Calculated properties

Crystal; Symmetry; observed; Functional; Theoretical bandgap [eV]
CsCuZrCl6; R3m; -; DFT-HSE06; 3.26
NiAuSn2; P6_3/mmc; -; DFT-r2SCAN; 0.00
brannerite-type CdV2O6; -; -; G0W0 with spin-orbit coupling; 3.75
SrZnGeO4; I-4; -; DFT-HSE06; 4.73
Tl2HfF6; Fm-3m; -; DFT-HSE06; 6.03
chalcopyrite CuGaTe2; -; band gap 1.24 eV (chalcopyrite, direct); DFT-HSE06; 1.33
Zn3Ga2Se6; R3; -; DFT-HSE06; 2.23
MoPoO4(SeO3); P3m1; -; DFT-HSE06; 3.96
AgSnF7; Cm; -; DFT-r2SCAN; 0.81
SrYAgS3; C2/m; -; DFT-HSE06; 1.79
CuAsTe; Pnma; -; DFT-r2SCAN; 0.00
MgGa2Sb2Te; P6_3/mmc; -; DFT-HSE06; 0.00